Fe2 Pt2 V1, slab cut parallel to the (001) plane, approximately 8 Å in thickness, {110}-oriented with respect to the parent tetragonal axes by PBEsol (remark: doubtful) -> magnetic moment per atom 0.9 Bohr magnetons per atom
tetragonal Mg3 Ru1 Sc2 (P4/mmm), Li_Mg (next to 12 Mg), 1/27 substitution by r²SCAN -> unit-cell edge length a 3.238 Å, c-axis length 11.96 Å, average distance from the dopant site to its 12 nearest neighbors 3.132 Å, per-atom volume change ΔV/V0 -0.030 %
Al1 Ga1 Se3, Ge_Ga in a sheet, 1/6 substitution by HSE12s (remark: doubtful) -> ionisation energy 5.6 eV
tetragonal B1 Mg1 Pt1 Rh2 (P4/mmm), neutral v_Rh, supercell size: 30 atoms, reference: pure elements by PET-MAD-S 1.6 (machine-learned potential) -> formation energy 0.9 eV
monoclinic Au1 Cl1 Te2(010) (Cm), 8.0 Å thick film by r²SCAN -> surface energy σ 0.2 J m-2
monoclinic Cr1 P1 S3 Te1 (C2/m) by mTASK -> CBM effective mass 1.12 m₀
Zr2TiAl (Fm-3m), (110) surface, 4.8 Å film by HSE06 -> density of electronic states g(E) within roughly 0.2 eV on either side of the Fermi level 0.785 states/eV per atom, spin polarisation of the electronic states near the Fermi level 11.57 %, highest spin moment of any atom 1.598 μ_B
tetragonal O3 W1 (P-421m), Ru_W, 1/8 substitution by r²SCAN -> unit-cell edge length a 7.533 Å, c-axis length 3.909 Å, average distance from the dopant site to its 6 nearest neighbors 1.900 Å, per-atom volume change ΔV/V0 -0.565 %
rhombohedral Ca1 F12 Sr1 Ti2 (R-3m) by PBEsol -> volume 12 Å3/atom
orthorhombic Al1 Ga5 Sb6 (Pmm2), Pb_Al, 1/4 substitution by HSE06 (remark: doubtful) -> substitution energy 1.6 eV
orthorhombic Ag3 Au4(001) (Immm), 10.0 Å thick film by r²SCAN -> surface energy σ 1.1 J m-2
orthorhombic Hg1 Mg1 S2 (Pna21) by optB86b-vdW -> calculated band gap Eg 1.3 eV
L10 FeNi (P4/mmm), (110) surface, 5.2 Å film by MEAM (force field) -> surface energy σ 2.1 J m-2
2H-AgAlO2, Cr_Ag, 1/8 substitution by PBEsol -> total spin moment ms of the cell 4.995 μ_B, highest spin moment of any atom 3.346 μ_B
Cd7ZnSe5Te3 (P3m1), neutral O interstitial, 48-atom cell, from the pure elements by r²SCAN -> formation energy -0.1 eV
trigonal Pd2 Pt1 Sn3 Y3 (P31m), neutral Pd_Y, 27 atoms per supercell by r²SCAN -> average outward movement of the atoms coordinating the defect site -0.042 Å, largest host-atom relaxation distance 0.169 Å
HfZr2TaSe8 (P2/m), S substituting for Se (site 3 of 4), 1 in 16 by r²SCAN+rVV10 -> density of electronic states g(E) within roughly 0.4 eV on either side of the Fermi level 0.291 states/eV per atom
tetragonal Ni1 Si1 Zr1(001) (I4/mmm), 19.4 Å thick film by optB86b-vdW -> density of electronic states g(E) within roughly 0.2 eV on either side of the Fermi level 0.678 states/eV per atom
orthorhombic Ca2 Ga4 Sn1 Zn3 (C222) by r²SCAN -> unit-cell edge length a 5.953 Å, unit-cell parameter b 5.977 Å, c-axis length 11.21 Å
trigonal C1 Mo2 Pt1(10-10) (P-3m1), 7.5 Å thick film by LDA -> density of electronic states g(E) within roughly 0.2 eV on either side of the Fermi level 0.711 states/eV per atom
orthorhombic As1 Ba2 Bi1 Cd1(100) (Cmc21), 9.4 Å thick film by PBEsol+D3(BJ) (remark: doubtful: it includes the strain energy of another functional's geometry) -> surface energy σ 0.9 J m-2
Rh1 Zn1, slab cut parallel to the (110) plane, thickness of about 10 Å, with substitution of the outermost Rh by Ni by LDA -> work function Φ 4.5 eV
trigonal Ca2 Mg1 O3 (P-3m1) by PBEsol -> CBM effective mass 0.66 m₀
tetragonal Co2 Cr1 Ga1 (P4/mmm), neutral v_Cr, supercell size: 32 atoms, reference: pure elements by r²SCAN -> formation energy 2.3 eV
tetragonal Au2 Ba1 Ca1 Mg1 (I-4m2) by r²SCAN -> density of electronic states g(E) within roughly 0.4 eV on either side of the Fermi level 0.598 states/eV per atom
monoclinic Cu1 Mg4 Ni3 (C2/m) by PBEsol -> volume 14 Å3/atom
triclinic Al5 As3 Ga2 P4 (P1) by HSE06 -> calculated largest Eg near the Fermi energy 2.094 eV, calculated occupied-unoccupied gap 2.094 eV
tetragonal Mg1 Te3 Zn2 (I-4m2), neutral F_i, supercell size: 30 atoms, reference: pure elements by LDA (remark: doubtful: it includes the strain energy of another functional's geometry) -> formation energy -3.1 eV
Pb2CdSnSe4 (R3m), (11-20) surface, 10.5 Å film by revTPSS -> ionisation energy 4.7 eV
tetragonal Ge1 Si1 Ti4(101) (P4/mcc), 9.6 Å thick film by PBEsol -> density of electronic states g(E) within roughly 0.2 eV on either side of the Fermi level 0.868 states/eV per atom
tetragonal Al4 Eu1 Ir1 Si2 (P4/mmm) by r²SCAN -> density of electronic states g(E) within roughly 0.4 eV on either side of the Fermi level 0.446 states/eV per atom, spin polarisation of the electronic states near the Fermi level 49.20 %, highest spin moment of any atom 6.825 μ_B
hexagonal Au3 Cu3 Ga1(0001) (P63/m), 4.5 Å thick film by r²SCAN -> density of electronic states g(E) within roughly 0.2 eV on either side of the Fermi level 0.307 states/eV per atom